According to PBEsol, CdMnSSe in R3m has a net magnetization of 0.00 Bohr magnetons per atom. At the PBEsol level, Mo2Pt3 in P-3m1 shows an atomic volume of 15.3 Å^3/atom.